Computed values

Calculations on the (110) surface of half-Heusler NiMnSb (F-43m) (8.2 Å film) with LDA yield a γ_surf of 1.73 J m⁻².

With PBEsol, we obtain for a (001)-oriented monoclinic intermetallic AgZn4 surface (C2/m, monoclinic) (16.5 Å film) a γ_surf of 1.04 J m⁻².

With SevenNet-0 (machine-learned potential), we obtain for the (100) surface of tetragonal zirconium copper silicide (ZrCu2Si2) (I4/mmm, tetragonal) (5.6 Å film) a γ_surf of 1.52 J m⁻².

Calculations on a (010)-oriented monoclinic RbHgF2Br surface (P21/m, monoclinic) (4.8 Å film) with r²SCAN+D3(BJ)-ATM yield a γ_surf of 0.22 J m⁻².

With PBEsol, we obtain for the (10-10) surface of Ag3ZnAl6 (P-3m1) (5.1 Å film) a γ_surf of 0.86 J m⁻².

Calculations on a (110)-oriented tetragonal intermetallic Y5ScCu4 surface (P4/mmm, tetragonal) (4.8 Å film) with r²SCAN yield a γ_surf of 1.06 J m⁻².

Calculations on a (100)-oriented tetragonal CaCo2BP surface (I4mm, tetragonal) (5.4 Å film) with SevenNet-l3i5 (machine-learned potential) yield a γ_surf of 1.70 J m⁻².

With HSE12s+SOC, we obtain for the (10-10) surface of NbAuSe2 (P63/mmc) (8.9 Å film) (remark: doubtful: it includes the strain energy of another functional's geometry) a γ_surf of 0.84 J m⁻².

Calculations on the (100) surface of Ruddlesden-Popper Ba2ZrO4 (I4/mmm) (10.4 Å film) with SOGGA (remark: doubtful: it includes the strain energy of another functional's geometry) yield a γ_surf of 0.92 J m⁻².

Calculations on a (100)-oriented triclinic SbAlTe3 surface (P-1, triclinic) (8.1 Å film) with PBEsol yield a γ_surf of 0.13 J m⁻².

Calculations on the (100) surface of Li3ClI2 (Imm2) (8.6 Å film) with vdW-DF-cx (remark: doubtful: it includes the strain energy of another functional's geometry) yield a γ_surf of 0.24 J m⁻².

With PBEsol, we obtain for the (110) surface of Ir5Pt (P4/mmm) (5.8 Å film) a γ_surf of 3.09 J m⁻².